crystal  symmetry  functional  remark  result
RbMn3O6  Cmcm  hybrid DFT (HSE06)  -  calculated smallest direct band-gap energy Eg,dir 2.16 eV
NaSb(BO3)2  R-3, no. 148  DFT (r2SCAN)  -  volume per atom 10.7 Å^3/atom
Eu2IrH5  I4mm, no. 107  r2SCAN+U, with Eu²⁺ and U = 5 eV  -  r2SCAN+U energy of the lowest unoccupied 4f state 8.9 eV; r2SCAN+U energy of the highest occupied 4f state -1.5 eV
ICl3  P-1, no. 2  hybrid DFT (HSE06)  -  calculated smallest direct band-gap energy Eg,dir 3.12 eV
Zr2O3  P-4m2  DFT (PBE)  -  ρ 6.70 g cm⁻³; formation energy ΔEcp relative to the most competing phases 29 meV per atom; cohesive energy per atom 7.43 eV atom⁻¹; total density of states (TDOS) at EF 0.16 per eV per atom
K2BiRuO6  R-3, no. 148  DFT (r2SCAN)  -  ρ 5.11 g cm⁻³; cohesive energy per atom 4.04 eV atom⁻¹
CdFeF4  Pmn2_1, no. 31  r2SCAN+U  -  net magnetic moment μ 0.00 μB per atom
RhPd2H5  I-4m2, no. 119  DFT (PBEsol)  -  ΔHf -0.12 eV atom⁻¹
SrSm2BeO5  Ama2, no. 40  DFT (r2SCAN)  4f levels left out  calculated energy gap 4.21 eV
Sr7S2Br10  Pm, no. 6  DFT (r2SCAN)  -  net magnetic moment μ 0.00 μB per atom
Rb2AuSn  Cmcm, no. 63  DFT (r2SCAN)  -  volume per atom 41.6 Å^3/atom
V2WOs  Fm-3m, no. 225  DFT (r2SCAN)  -  shear modulus 143 GPa; modulus of elasticity 368 GPa